Calculated properties

Formula  Symmetry  System  Theory  Remark  Result
ordered Sr2Sb0.5As0.5  P4/mmm  Y dopant on a Sr site, substituted fraction x = 1/16  r2SCAN-L  doubtful: the average over energy may be far from the value at the Fermi level itself, and can even change the other way  density of states within about 0.4 eV of the Fermi level 0.540 states/eV per atom
CsNiI3  P63/mmc  (10-10) surface, 13.7 Å film  HSE  not the ground state  ionization energy 5.5 eV
AgAuHgO4  P-1  -  GGA-PBEsol  -  volume 13 Å³/atom
fergusonite YNbO4  C2/c  Ni substituting for Nb, 1 in 4  r²SCAN  -  substitution energy 10.6 eV
K4InBr5  I4/m  (001) surface, 13.1 Å film  HSE  -  calculated smallest direct gap 4.343 eV
(110) ScIrCoIn surface  F-43m  6.7 Å thick film  r2SCAN+rVV10  -  work function 4.3 eV
(110) Pt2Ni3 surface  I4/mmm  3.8 Å thick film  r²SCAN  -  mean distance to the nearest neighbour 2.398 Å; distance between the film's outermost nuclei 1.911 Å; shortest distance between two atoms 2.332 Å
HfTi2V2N5  I4/mmm  (110) surface, 4.2 Å film  r²SCAN  -  surface energy 1.3 J/m2
MgCu5  R32  -  r²SCAN  -  formation energy 0.0 eV/atom
(110) MgYCu2 surface  Fm-3m  4.6 Å thick film  r²SCAN  doubtful  density of states within about 0.2 eV of the Fermi level 0.994 states/eV per atom
HfTeSe4  C2/m  -  r2SCAN+D3(BJ)  -  hole mass (harmonic mean over directions) 0.185 m_e
TiCo6Al5  Cmmm  neutral Co vacancy (next to 6 Al and 2 Ti), 36-atom supercell, referenced to the pure elements  r2SCAN+rVV10  doubtful: it includes the strain energy of another functional's geometry  formation energy 1.0 eV
Hf2TaIr  P4/mmm  -  GGA-PBEsol  -  volume 18 Å³/atom
Sn3CuO4  Amm2  sheet, 1-layer slab  HSE12s  -  calculated band gap 0.0 eV
Cd3SSe2  Cc  (010) surface, 6.4 Å film  HSE  -  electron affinity 3.8 eV
MgInVCl6  P312  -  r²SCAN  doubtful: the run may have ended in a false, metastable or unconverged electronic or spin state  formation energy -1.6 eV/atom
NbWMoS6  P3m1  vanadium dopant on a Nb site, substituted fraction x = 1/4  r2SCAN+D3(BJ)  -  substitution energy 0.3 eV
PbSn2HgTe4  P2/m  -  SevenNet-l3i5 (machine-learned potential)  -  shear modulus (Hill average) 18.44 GPa; Young's modulus (Hill average) 47.69 GPa; Poisson's ratio (Hill average) 0.293
VIr2Co  P4/mmm  neutral Ir vacancy, 32-atom cell, from the pure elements  r²SCAN  -  formation energy 3.1 eV
Ga2Al2N3P  Cmm2  -  HSEsol  -  calculated widest gap near the Fermi level 0.807 eV; calculated gap between filled and empty levels 0.807 eV
Cu2TeCl6  R-3  sheet, 2L  HSE06+D3  -  ionization energy 6.8 eV
L21 Co2MnGa  -  W dopant on a Mn site, substituted fraction x = 1/8  LDA  -  density of states within about 0.4 eV of the Fermi level 0.628 states/eV per atom; spin polarisation near the Fermi level 54.99 %; net spin moment of the cell 31.09 μB; largest spin moment on one atom 2.688 μB
corundum-type Ti2O3  R-3c  Re dopant on a Ti site, substituted fraction x = 1/16  r2SCAN+D3(BJ)  -  substitution energy 5.3 eV
Ba3Ti3PO8  P1  dopants on mutually distant sites  r2SCAN+SOC  doubtful: it includes the strain energy of another functional's geometry  interaction energy of the pair (negative for attraction) -1.664 eV